First-principles data

Compound	Case	Method	Remark	Fermi level, counted upwards from the conduction band minimum, at which the ion takes two electrons and parts into a neutral O vacancy and a distant ion (charge +1) [eV]
chlorine substituting for oxygen in amorphous InGaZnO$_{4}$ with a low density of 4.75 g/cm³	threefold O site in the pristine host, with Zn at 2.06 Å and In at 2.07 and 2.09 Å	HSE06	a learned potential made the glass; not checked against measurements; one site in one model; includes a lasting rearrangement of the glass	-0.65
Cl on O's site in amorphous In-Ga-Zn oxide (In:Ga:Zn = 10:1:1)	at an O site originally bonded to In at 2.01 Å, In at 2.12 Å, In at 2.14 Å	HISS	a learned potential made the glass; not checked against measurements; one site in one model; includes a lasting rearrangement of the glass	0.19